{"formula": "SnZrSe4", "sg": "I-4", "case": "on the lattice of SnGeSe4", "xc": "TASK", "computed Eg^dir [eV]": 2.056}
{"formula": "Ti3PbB", "sg": "Pm-3m", "xc": "r2SCAN", "D_calc [g/cm^3]": 7.369, "average nearest-neighbor distance ⟨dNN⟩ [Å]": 2.347, "lattice parameter a [Å]": 4.335, "⟨dNN⟩ (Pb site, 12-fold coordination) [Å]": 3.066}